DFT results

OFR2 predicts that Cu2Mn (space group #139) has a ρ_calc of 8.26 g/cm3 and an electronic density of states at the Fermi level N(E_F) of 0.29 per eV per atom.
r2SCAN gives Ga7C (space group P-1) a ρ_calc of 5.71 g/cm3, a ΔE vs. competing phases of 37 meV atom⁻¹, a cohesion energy of 3.40 eV per atom and an electronic density of states at the Fermi level N(E_F) of 0.14 per eV per atom.